DFT-r2SCAN gives the Ni6PdCo3 (010) surface (P2_1/m, #11) (5.2-Å-thick slab) a work function of 4.73 eV.
DFT-r2SCAN gives MgZr3N4 (I4/mmm) a unit-cell parameter a of 4.528 Å, a cell length c of 9.107 Å, a density of 6.295 g/cc, a mean distance to the closest neighbouring atom of 2.257 Å and a shortest interatomic distance d_min of 2.245 Å.
DFT-HSE06 predicts that Zn_Ag in AgAu3Cs4 (Pmm2, #25) (1-in-4 replacement) has a calculated occupied-unoccupied gap of 0.000 eV.
HSE06+D3(BJ) gives a freestanding sheet of ScTeSe4 (C2/m, #12) (3-layer) a calculated E_gap of 0.00 eV.
TM gives AuSrO2 (R-3m, #166) an electronic DOS in a window of about ±0.4 eV centered on the Fermi energy of 1.141 states/eV per atom.
DFT-HSE06 predicts that Y_Sc (site 3 of 3) in AlSc5N6 (P-3m1, #164) (1-in-20 replacement) has a calculated width of the largest electronic gap close to EF of 1.089 eV and a calculated occupied-unoccupied gap of 1.089 eV.
DFT-PBEsol predicts that a neutral Fe-on-Al antisite (site 3 of 3) in FeIr4Al3 (P4/mmm) (32-atom cell) has an electronic DOS in a window of about ±0.4 eV centered on the Fermi energy of 0.688 states/eV per atom, a spin polarisation of the electronic states near the Fermi level of -66.55 %, a cell spin magnetic moment of 21.25 μB and a largest single-site spin moment (m_max) of 3.088 μB.
DFT-PBEsol gives the Rh2LaP2 (100) surface (I4/mmm, #139) (8.3-Å-thick slab) an electronic DOS in a window of about ±0.2 eV centered on the Fermi energy of 0.609 states/eV per atom.
DFT-r2SCAN gives Ir substituting for Mg (4-fold site) in Mg2SiO4 (Cmc21) (1 in 12) a unit-cell parameter a of 2.769 Å, a b-axis length of 9.406 Å, a cell length c of 9.527 Å, an average bond length at the dopant site (4 nearest neighbors) of 2.052 Å and a change in cell volume per atom of 2.216 %.
DFT-r2SCAN predicts that the ZrGd2O5 (001) surface (Cmcm, #63) (5.4-Å-thick slab) has a magnetic moment of 1.75 μ_B/atom.
DFT-PBEsol predicts that a (100) slab of iridium monosilicide (IrSi) (P2_1/c, #14) (4.2-Å-thick slab) has a γ_surf of 1.75 J/m^2.
HSEsol gives Cl_S in PtY6Te3S2 (C2/m, #12) (1-in-8 replacement) an electronic DOS in a window of about ±0.4 eV centered on the Fermi energy of 0.325 states/eV per atom.
N12 predicts that the AlInSbAs (11-20) surface (P3m1, #156) (4.3-Å-thick slab) has a conduction band minimum below the vacuum level of 3.30 eV.
GW (G0W0@PBEsol) gives CaSn2S5 (Pmmn) a calculated min. direct gap of 2.326 eV.
DFT-HSE06 predicts that V_Se^0 (next to 1 Cd and 3 Zn) in Zn6HgCdSe8 (P-42m, #111) (32-atom supercell) has a calculated width of the largest electronic gap close to EF of 1.781 eV and a calculated occupied-unoccupied gap of 1.781 eV.
WC gives the TlNaO2 (101) surface (I4_1/amd, #141) (4.3-Å-thick slab) (remark: doubtful: it includes the strain energy of another functional's geometry) a γ_surf of 0.55 J/m^2.
DFT-PBEsol gives the VTiHf2N4 (11-20) surface (R-3m, #166) (7.7-Å-thick slab) a magnetic moment of 0.07 μ_B/atom.
r²SCAN-L predicts that V_La^0 in GaRhLa (P6_3/mmc, #194) (24-site supercell, all Δμ = 0 relative to the elemental phases) (remark: doubtful: it includes the strain energy of another functional's geometry) has an E_f of 3.59 eV.
DFT-PBEsol gives Ir4RuMn (P2/m, #10) an electronic DOS in a window of about ±0.4 eV centered on the Fermi energy of 0.939 states/eV per atom, a spin polarisation of the electronic states near the Fermi level of 6.97 %, a largest single-site spin moment (m_max) of 1.733 μB and a mixing energy relative to MnIr5 and MnRu5 in the P2/m structure of -24.16 meV atom⁻¹.
DFT-PBEsol gives ZnMn3C2 (P6_3/mmc, #194) an electronic DOS in a window of about ±0.4 eV centered on the Fermi energy of 0.584 states/eV per atom, a spin polarisation of the electronic states near the Fermi level of -13.36 % and a largest single-site spin moment (m_max) of 1.906 μB.
DFT-HSE06 gives W2K4OCl10 (I4/mmm, #139) an electronic DOS in a window of about ±0.4 eV centered on the Fermi energy of 0.302 states/eV per atom.
DFT-HSE06 gives the SnMn3 (10-10) surface (P6_3/mmc, #194) (13.9-Å-thick slab) a calculated E_gap of 0.00 eV.
DFT-r2SCAN gives Cd_Ge in chalcopyrite zinc germanium phosphide (I-42d, #122) (1-in-8 replacement) a unit-cell parameter a of 5.435 Å, a cell length c of 10.91 Å, an average bond length at the dopant site (4 nearest neighbors) of 2.515 Å and a change in cell volume per atom of 1.259 %.
DFT-r2SCAN predicts that the AuPd2Zr (100) surface (I4/mmm, #139) (8.1-Å-thick slab) has a work function of 4.26 eV.